Simulation summary

Task: estimate the GGA-PBEsol result for the (101̄0) surface plane of ScS (P6₃/mmc) (slab thickness = 12.3 Å).
Answer: surface energy 1.03 J m⁻²

Task: estimate the GGA-PBEsol result for CoCu₂Al₄ (Cm).
Answer: enthalpy of formation -0.21 eV per atom

Task: estimate the GGA-PBEsol result for Ga_Ge in Hf₃Ge (P1) (1 out of 8).
Answer: energy of substitution 0.88 eV

Task: estimate the r²SCAN result for V_Se⁰ (site 1 of 3) in HfTaSe₃Te (P3m1) (24-atom cell, μi = μi(pure element)) (remark: doubtful: it includes the strain energy of another functional's geometry).
Answer: E_f 3.94 eV

Q: What does OFR2 give for Si_Al in HfRhPtAl (I4̄m2) (1 out of 8)?
A: The energy of substitution is 0.96 eV.

Task: estimate the GGA-PBEsol result for Ir_Ni in hcp Ni (P6₃/mmc) (4.17% Ir doping).
Answer: density of states within about 0.4 eV of the Fermi energy 1.641 states/eV per atom, spin polarisation in the vicinity of the Fermi level -60.97 %, total spin moment per cell 15.06 Bohr magnetons and maximum local spin moment 0.709 Bohr magnetons

Q: What does HSE give for the (101) surface plane of YbCuSb₂ (P4/nmm) (slab thickness = 11.7 Å)?
A: The density of states within about 0.2 eV of the Fermi energy is 0.336 states/eV per atom.

Q: What does HSE give for Sn_Sb (site 1 of 2) in Al₂AsSb (Pmm2) (1 out of 12)?
A: The computed widest band gap in the vicinity of the Fermi level is 0.776 eV and the computed ε(lowest unoccupied) − ε(highest occupied) is 0.000 eV.